Cd₂SeS in R3m, rhombohedral, temperature: 300 | HSE | highest principal lattice thermal conductivity at 300 K from the Peierls–Boltzmann equation with the HSE06 hybrid functional: 10.17 W/m·K | directionally averaged lattice thermal conductivity κL of the isotopically pure crystal at 300 K from the HSE06 phonon BTE: 10.35 W/m·K | fractional four-phonon scattering rate Γ4/Γ_tot of heat-carrying phonons at 300 K from the HSE06 Boltzmann transport equation (BTE): 32.8 % | thermal-conductivity-weighted median phonon mean free path at 300 K from HSE06 BTE calculations: 267.9 nm | BTE-calculated a-axis lattice thermal conductivity κL at T = 300 K at the HSE06 level: 10.04 W/m·K | BTE-calculated LTC along the b axis at 300 K using HSE06: 10.04 W/m·K
La₃GaO₆ in Cmc2₁, orthorhombic, temperature: 300 | HSE | highest principal lattice thermal conductivity at 300 K from the Peierls–Boltzmann equation with the HSE06 hybrid functional: 3.55 W/m·K | directionally averaged lattice thermal conductivity κL of the isotopically pure crystal at 300 K from the HSE06 phonon BTE: 2.73 W/m·K | fractional four-phonon scattering rate Γ4/Γ_tot of heat-carrying phonons at 300 K from the HSE06 Boltzmann transport equation (BTE): 7.6 % | thermal-conductivity-weighted median phonon mean free path at 300 K from HSE06 BTE calculations: 36.5 nm | BTE-calculated a-axis lattice thermal conductivity κL at T = 300 K at the HSE06 level: 2.59 W/m·K | BTE-calculated LTC along the b axis at 300 K using HSE06: 2.04 W/m·K
Mg₂In₂SeS₄ in P3̄m1, trigonal, temperature: 300 | HSE06+D3 | highest principal lattice thermal conductivity at 300 K from the Peierls–Boltzmann equation with the HSE06 hybrid functional: 10.34 W/m·K | directionally averaged lattice thermal conductivity κL of the isotopically pure crystal at 300 K from the HSE06 phonon BTE: 7.70 W/m·K | fractional four-phonon scattering rate Γ4/Γ_tot of heat-carrying phonons at 300 K from the HSE06 Boltzmann transport equation (BTE): 10.9 % | thermal-conductivity-weighted median phonon mean free path at 300 K from HSE06 BTE calculations: 47.0 nm | BTE-calculated a-axis lattice thermal conductivity κL at T = 300 K at the HSE06 level: 10.34 W/m·K | BTE-calculated LTC along the b axis at 300 K using HSE06: 10.34 W/m·K
Sr₃AlAs₃ in Cmce, orthorhombic | HSE | highest principal lattice thermal conductivity at 300 K from the Peierls–Boltzmann equation with the HSE06 hybrid functional: 1.87 W/m·K
TmAgW₂O₈ in C2/m, monoclinic | HSE | highest principal lattice thermal conductivity at 300 K from the Peierls–Boltzmann equation with the HSE06 hybrid functional: 1.58 W/m·K
Ag₂ZnSiTeS₃ in Cm, monoclinic, temperature: 300 | HSE | highest principal lattice thermal conductivity at 300 K from the Peierls–Boltzmann equation with the HSE06 hybrid functional: 1.12 W/m·K | directionally averaged lattice thermal conductivity κL of the isotopically pure crystal at 300 K from the HSE06 phonon BTE: 1.00 W/m·K | fractional four-phonon scattering rate Γ4/Γ_tot of heat-carrying phonons at 300 K from the HSE06 Boltzmann transport equation (BTE): 23.4 % | thermal-conductivity-weighted median phonon mean free path at 300 K from HSE06 BTE calculations: 23.9 nm | BTE-calculated a-axis lattice thermal conductivity κL at T = 300 K at the HSE06 level: 1.07 W/m·K | BTE-calculated LTC along the b axis at 300 K using HSE06: 1.12 W/m·K
MgSc2Te4 in C2/m, temperature: 300 | HSE | highest principal lattice thermal conductivity at 300 K from the Peierls–Boltzmann equation with the HSE06 hybrid functional: 3.70 W/m·K | directionally averaged lattice thermal conductivity κL of the isotopically pure crystal at 300 K from the HSE06 phonon BTE: 2.86 W/m·K | 4-phonon to total scattering rate ratio τ_4ph⁻¹/τ_tot⁻¹ for heat-carrying modes at 300 K (HSE06): 5.67 % | thermal-conductivity-weighted median phonon mean free path at 300 K from HSE06 BTE calculations: 29.0 nm | BTE-calculated a-axis lattice thermal conductivity κL at T = 300 K at the HSE06 level: 2.08 W/m·K | BTE-calculated LTC along the b axis at 300 K using HSE06: 3.70 W/m·K
Ca₂BiF in P2₁/c, monoclinic | HSE | highest principal lattice thermal conductivity at 300 K from the Peierls–Boltzmann equation with the HSE06 hybrid functional: 1.23 W/m·K
Ge₃Te₄ in R3̄m, rhombohedral, temperature: 300 | HSE06+D3 (remark: without scattering by electrons; metallic, and in good metals electrons carry most of the heat; the lattice part leaves out scattering by electrons, so may be too high) | highest principal lattice thermal conductivity at 300 K from the Peierls–Boltzmann equation with the HSE06 hybrid functional: 3.32 W/m·K | directionally averaged lattice thermal conductivity κL of the isotopically pure crystal at 300 K from the HSE06 phonon BTE: 2.72 W/m·K | BTE-calculated a-axis lattice thermal conductivity κL at T = 300 K at the HSE06 level: 3.32 W/m·K | BTE-calculated LTC along the b axis at 300 K using HSE06: 3.32 W/m·K | c-axis κl at T = 300 K obtained by solving the BTE at the HSE06 level: 1.37 W/m·K
zircon-type scandium orthovanadate in I4₁/amd, tetragonal, temperature: 300 | HSE | highest principal lattice thermal conductivity at 300 K from the Peierls–Boltzmann equation with the HSE06 hybrid functional: 3.59 W/m·K | directionally averaged lattice thermal conductivity κL of the isotopically pure crystal at 300 K from the HSE06 phonon BTE: 3.50 W/m·K | fractional four-phonon scattering rate Γ4/Γ_tot of heat-carrying phonons at 300 K from the HSE06 Boltzmann transport equation (BTE): 15.7 % | thermal-conductivity-weighted median phonon mean free path at 300 K from HSE06 BTE calculations: 2.5 nm | BTE-calculated a-axis lattice thermal conductivity κL at T = 300 K at the HSE06 level: 3.59 W/m·K | BTE-calculated LTC along the b axis at 300 K using HSE06: 3.59 W/m·K
Ca₃Ga₂P₄ in C2/c, monoclinic | HSE | highest principal lattice thermal conductivity at 300 K from the Peierls–Boltzmann equation with the HSE06 hybrid functional: 2.14 W/m·K
chalcopyrite BeGeAs₂ | HSE | highest principal lattice thermal conductivity at 300 K from the Peierls–Boltzmann equation with the HSE06 hybrid functional: 50.98 W/m·K
chernovite-(Y) (yttrium orthoarsenate) | HSE | highest principal lattice thermal conductivity at 300 K from the Peierls–Boltzmann equation with the HSE06 hybrid functional: 16.75 W/m·K
Be2TeSe in I-42d | HSE | highest principal lattice thermal conductivity at 300 K from the Peierls–Boltzmann equation with the HSE06 hybrid functional: 46.78 W/m·K | increase in lattice thermal conductivity on isotopic purification at 300 K (HSE06): 63.7 %
CuAl₃As₂Se₂ in P4̄m2, tetragonal | HSE | highest principal lattice thermal conductivity at 300 K from the Peierls–Boltzmann equation with the HSE06 hybrid functional: 11.51 W/m·K
β-mercuric peroxide, temperature: 300 | HSE06+D3 | highest principal lattice thermal conductivity at 300 K from the Peierls–Boltzmann equation with the HSE06 hybrid functional: 20.66 W/m·K | directionally averaged lattice thermal conductivity κL of the isotopically pure crystal at 300 K from the HSE06 phonon BTE: 8.41 W/m·K | fractional four-phonon scattering rate Γ4/Γ_tot of heat-carrying phonons at 300 K from the HSE06 Boltzmann transport equation (BTE): 22.1 % | thermal-conductivity-weighted median phonon mean free path at 300 K from HSE06 BTE calculations: 22.6 nm | BTE-calculated a-axis lattice thermal conductivity κL at T = 300 K at the HSE06 level: 20.66 W/m·K | BTE-calculated LTC along the b axis at 300 K using HSE06: 2.10 W/m·K
Zn₃Ta₂O₈ in C2/c, monoclinic | HSE | highest principal lattice thermal conductivity at 300 K from the Peierls–Boltzmann equation with the HSE06 hybrid functional: 7.43 W/m·K
magnesium chromate(VI) (MgCrO₄) in Cmcm, orthorhombic, temperature: 300 | HSE | highest principal lattice thermal conductivity at 300 K from the Peierls–Boltzmann equation with the HSE06 hybrid functional: 10.84 W/m·K | directionally averaged lattice thermal conductivity κL of the isotopically pure crystal at 300 K from the HSE06 phonon BTE: 7.76 W/m·K | fractional four-phonon scattering rate Γ4/Γ_tot of heat-carrying phonons at 300 K from the HSE06 Boltzmann transport equation (BTE): 9.5 % | thermal-conductivity-weighted median phonon mean free path at 300 K from HSE06 BTE calculations: 18.5 nm | BTE-calculated a-axis lattice thermal conductivity κL at T = 300 K at the HSE06 level: 10.84 W/m·K | BTE-calculated LTC along the b axis at 300 K using HSE06: 6.65 W/m·K
R-diniobium pentoxide in C2/m, monoclinic, temperature: 300 | HSE | highest principal lattice thermal conductivity at 300 K from the Peierls–Boltzmann equation with the HSE06 hybrid functional: 11.96 W/m·K | directionally averaged lattice thermal conductivity κL of the isotopically pure crystal at 300 K from the HSE06 phonon BTE: 10.23 W/m·K | fractional four-phonon scattering rate Γ4/Γ_tot of heat-carrying phonons at 300 K from the HSE06 Boltzmann transport equation (BTE): 8.1 % | thermal-conductivity-weighted median phonon mean free path at 300 K from HSE06 BTE calculations: 28.0 nm | BTE-calculated a-axis lattice thermal conductivity κL at T = 300 K at the HSE06 level: 8.07 W/m·K | BTE-calculated LTC along the b axis at 300 K using HSE06: 11.96 W/m·K [observed: Nb2O5 (amorphous): thermal conductivity 1.1 W/(m K) (film, 298 K, after heating to 500 C, picosecond thermoreflectance)]
Mg₂HgS₃ in Fdd2, orthorhombic, temperature: 300 | HSE | highest principal lattice thermal conductivity at 300 K from the Peierls–Boltzmann equation with the HSE06 hybrid functional: 2.49 W/m·K | directionally averaged lattice thermal conductivity κL of the isotopically pure crystal at 300 K from the HSE06 phonon BTE: 2.29 W/m·K | fractional four-phonon scattering rate Γ4/Γ_tot of heat-carrying phonons at 300 K from the HSE06 Boltzmann transport equation (BTE): 19.0 % | thermal-conductivity-weighted median phonon mean free path at 300 K from HSE06 BTE calculations: 62.5 nm | BTE-calculated a-axis lattice thermal conductivity κL at T = 300 K at the HSE06 level: 1.99 W/m·K | BTE-calculated LTC along the b axis at 300 K using HSE06: 2.30 W/m·K
MgCd₂ZnTe₄ in I4̄, tetragonal | HSE | highest principal lattice thermal conductivity at 300 K from the Peierls–Boltzmann equation with the HSE06 hybrid functional: 5.51 W/m·K | increase in lattice thermal conductivity on isotopic purification at 300 K (HSE06): 1.8 %
B8 baria, temperature: 300 | HSE | highest principal lattice thermal conductivity at 300 K from the Peierls–Boltzmann equation with the HSE06 hybrid functional: 4.16 W/m·K | directionally averaged lattice thermal conductivity κL of the isotopically pure crystal at 300 K from the HSE06 phonon BTE: 3.80 W/m·K | fractional four-phonon scattering rate Γ4/Γ_tot of heat-carrying phonons at 300 K from the HSE06 Boltzmann transport equation (BTE): 11.3 % | thermal-conductivity-weighted median phonon mean free path at 300 K from HSE06 BTE calculations: 6.7 nm | BTE-calculated a-axis lattice thermal conductivity κL at T = 300 K at the HSE06 level: 3.62 W/m·K | BTE-calculated LTC along the b axis at 300 K using HSE06: 3.62 W/m·K [observed: BaO (Fm-3m): thermal conductivity 3 W/(m K) (ceramic, 298 K)]
SrFeO4 in I41/a, temperature: 300 | HSE (remark: without scattering by spins) | highest principal lattice thermal conductivity at 300 K from the Peierls–Boltzmann equation with the HSE06 hybrid functional: 2.00 W/m·K | directionally averaged lattice thermal conductivity κL of the isotopically pure crystal at 300 K from the HSE06 phonon BTE: 1.73 W/m·K | BTE-calculated a-axis lattice thermal conductivity κL at T = 300 K at the HSE06 level: 2.00 W/m·K | BTE-calculated LTC along the b axis at 300 K using HSE06: 2.00 W/m·K | c-axis κl at T = 300 K obtained by solving the BTE at the HSE06 level: 1.18 W/m·K
MnWO4 in P2/c, temperature: 300 | HSE (remark: without scattering by spins) | highest principal lattice thermal conductivity at 300 K from the Peierls–Boltzmann equation with the HSE06 hybrid functional: 6.42 W/m·K | directionally averaged lattice thermal conductivity κL of the isotopically pure crystal at 300 K from the HSE06 phonon BTE: 4.41 W/m·K | BTE-calculated a-axis lattice thermal conductivity κL at T = 300 K at the HSE06 level: 4.09 W/m·K | BTE-calculated LTC along the b axis at 300 K using HSE06: 2.71 W/m·K | c-axis κl at T = 300 K obtained by solving the BTE at the HSE06 level: 6.38 W/m·K
Mg4TiN4 in Cmcm, temperature: 300 | HSE | highest principal lattice thermal conductivity at 300 K from the Peierls–Boltzmann equation with the HSE06 hybrid functional: 14.89 W/m·K | directionally averaged lattice thermal conductivity κL of the isotopically pure crystal at 300 K from the HSE06 phonon BTE: 13.82 W/m·K | fractional four-phonon scattering rate Γ4/Γ_tot of heat-carrying phonons at 300 K from the HSE06 Boltzmann transport equation (BTE): 3.4 % | thermal-conductivity-weighted median phonon mean free path at 300 K from HSE06 BTE calculations: 57.1 nm | BTE-calculated a-axis lattice thermal conductivity κL at T = 300 K at the HSE06 level: 11.88 W/m·K | BTE-calculated LTC along the b axis at 300 K using HSE06: 14.04 W/m·K
BaYCuS₃ in Cmcm, orthorhombic | HSE | highest principal lattice thermal conductivity at 300 K from the Peierls–Boltzmann equation with the HSE06 hybrid functional: 3.59 W/m·K
Rb2Te3 in Pnma, temperature: 300 | HSE | highest principal lattice thermal conductivity at 300 K from the Peierls–Boltzmann equation with the HSE06 hybrid functional: 0.35 W/m·K | directionally averaged lattice thermal conductivity κL of the isotopically pure crystal at 300 K from the HSE06 phonon BTE: 0.31 W/m·K | fractional four-phonon scattering rate Γ4/Γ_tot of heat-carrying phonons at 300 K from the HSE06 Boltzmann transport equation (BTE): 16.3 % | thermal-conductivity-weighted median phonon mean free path at 300 K from HSE06 BTE calculations: 5.5 nm | BTE-calculated a-axis lattice thermal conductivity κL at T = 300 K at the HSE06 level: 0.35 W/m·K | BTE-calculated LTC along the b axis at 300 K using HSE06: 0.34 W/m·K
Cu₂In₂Se₃S in C2, monoclinic | HSE | highest principal lattice thermal conductivity at 300 K from the Peierls–Boltzmann equation with the HSE06 hybrid functional: 5.90 W/m·K
AgMg2AlS4 in I-42m | HSE | highest principal lattice thermal conductivity at 300 K from the Peierls–Boltzmann equation with the HSE06 hybrid functional: 4.16 W/m·K
diboron trioxide-II, temperature: 300 | HSE | highest principal lattice thermal conductivity at 300 K from the Peierls–Boltzmann equation with the HSE06 hybrid functional: 126.81 W/m·K | directionally averaged lattice thermal conductivity κL of the isotopically pure crystal at 300 K from the HSE06 phonon BTE: 123.60 W/m·K | fractional four-phonon scattering rate Γ4/Γ_tot of heat-carrying phonons at 300 K from the HSE06 Boltzmann transport equation (BTE): 2.4 % | thermal-conductivity-weighted median phonon mean free path at 300 K from HSE06 BTE calculations: 178.5 nm | BTE-calculated a-axis lattice thermal conductivity κL at T = 300 K at the HSE06 level: 126.81 W/m·K | BTE-calculated LTC along the b axis at 300 K using HSE06: 108.84 W/m·K [observed: B2O3 (amorphous): thermal conductivity 0.52 W/(m K) (298 K, hot-wire)]
Ba₂ScSbO₆ in Fm3̄m, cubic | HSE | highest principal lattice thermal conductivity at 300 K from the Peierls–Boltzmann equation with the HSE06 hybrid functional: 8.33 W/m·K
CuZn2GaS4 in I-42m | HSE | highest principal lattice thermal conductivity at 300 K from the Peierls–Boltzmann equation with the HSE06 hybrid functional: 15.34 W/m·K